Computed values

F diffusion along the Σ11 (332)[1-10] symmetric tilt grain boundary in bcc W by DFT-PBEsol (remark: the same calculation in r2SCAN missed its lab check) -> Q = E_f + Em along [1-10] (E_f = 0 if no defect must form) 2.56 eV, Q = E_f + Em along [11-3] (E_f = 0 if no defect must form) 0.96 eV, minimum activation energy over directions, referenced to bulk diffusion -0.08 eV, lowest grain-boundary diffusion activation energy relative to bulk, including the segregation energy -2.97 eV
monoclinic ZrO2 (space group P21/c), Sr on Zr's site, charge -1, spin 1/2, about C1 symmetry, nucleus: O with 2 Zr at 2.04 to 2.11 Å, 1 O at 2.09 Å and 1 Sr at 2.38 Å, with the most spin by PBEsol on HSE06 geometries (remark: this charge is never the stable one) -> isotropic ¹⁷O hyperfine constant A_iso -36.1 MHz, A_dip(¹⁷O) (A∥ = A_iso + 2A_dip) -75.6 MHz, oxygen-17 quadrupole coupling constant (QCC) -7.26 MHz, Voronoi atomic spin population ρ 0.482 electrons